ScPt7 in I4/mmm by DFT-r2SCAN => theoretical density 18.83 g/cm3, energy relative to the most stable decomposition products 7 meV atom⁻¹, atomization energy per atom 6.04 eV per atom, total density of states (TDOS) at E_F 0.95 per eV per atom
double perovskite InNaRb₂F₆ by DFT-r2SCAN => G-modulus 26 GPa, tensile modulus 64 GPa
Al₂Sc₆N in Fm3̄m by DFT-r2SCAN => theoretical density 3.22 g/cm3, energy relative to the most stable decomposition products 50 meV atom⁻¹, atomization energy per atom 4.76 eV per atom, total density of states (TDOS) at E_F 0.90 per eV per atom
Ga₂Zr in Imma by DFT-r2SCAN => theoretical density 7.33 g/cm3, energy relative to the most stable decomposition products -19 meV atom⁻¹, total density of states (TDOS) at E_F 0.15 per eV per atom
Zn₂Li₈As₂Se₃(011̄5) slab in R3̄m by r²SCAN+rVV10 => surface formation energy 0.5 J m-2
CuV2O6 in C2/c by r²SCAN+U => K_0 48 GPa
NaTaB3 in R-3m by r²SCAN+rVV10 => net magnetic moment μ 0.0 μB/atom
Zr₄Ca₃NaN₈ in R3̄m by DFT-r2SCAN (remark: the magnetic order is undecided) => net magnetic moment μ 0.0 μB/atom